Calculated properties

a-TiO2 (4.1 OH/nm²), reaction Mo(C6H6)2 → Mo(C6H6)* + C6H6, 1.46 nm² cell by r2SCAN+rVV10 (remark: this method missed its lab check on barriers; a lower path may exist; a spin crossing wasn't calculated; an electron probably moves on adsorption; one patch of a glass that a learned potential made; the adsorbed molecule is an ion; the saddle covers only part of the step; the saddle may be that of another motion) => activation barrier from the adsorbed state 1.05 eV
amorphous Si3N4 surface with 4.3 NH2 nm⁻² and 4.3 NH nm⁻², reaction Mo(C6H6)2 → Mo(C6H6)* + C6H6 at a full inhibitor layer of acetylacetone (enol) (bound by Hacac + NH2* → C5H7O2* + NH3; 3.4 per nm²), less one molecule per cell,, 1.16 nm² cell by optB88-vdW//r2SCAN+rVV10 (remark: not checked against measurements; an unconfirmed saddle; its edge-sharing tetrahedra may be unusually reactive; one patch of a glass that a learned potential made; the slab has a lower form) => activation barrier from the adsorbed state 2.27 eV